Within optB86b-vdW, SnPtPdSc (space group F-43m) is found to have a calculated bandgap energy of 0.0 eV.
Measurements on HfSe2 (P-3m1) find a band gap of 1.13 eV (n-type). 1T-HfSe2 (space group P-3m1) (+1.5% shear strain between [1-100] and [0001]) was studied in PBE0, where its calculated bandgap energy equals 1.8 eV.
ordered Ti3W0.5Mo0.5C2 (space group R3m) was studied in HSE03+SOC, where its calculated bandgap energy equals 0.0 eV.
Within QSGW, BiGaMg2O6 (space group R3) (-4.5% biaxial strain in the (10-10) plane) is found to have a calculated bandgap energy of 4.1 eV.